Computed values

When La$_{3}$Ni$_{4}$Si$_{2}$ [C2/m] is calculated with SevenNet-0 (machine-learned potential), the atomic volume is 20 Å³/atom. When V$_{N}^{0}$ (site 5 of 6) in ordered Hf$_{3.5}$Zr$_{0.5}$N$_{3}$ [Pm] (28-atom cell) is calculated with PBEsol, the average DOS within approximately ±0.4 eV of the Fermi level is 0.427 states/eV per atom. We ran r2SCAN on the (110) TiHfNbC$_{3}$ surface [I4mm] (8.9 Å film) and found that its average DOS within approximately ±0.2 eV of the Fermi level is 0.221 states/eV per atom. When the (11$\bar{2}$0) Ba$_{2}$PtAl$_{2}$ surface [R$\bar{3}$m] (6.4 Å film) is calculated with HSE06, the work function φ is 2.6 eV.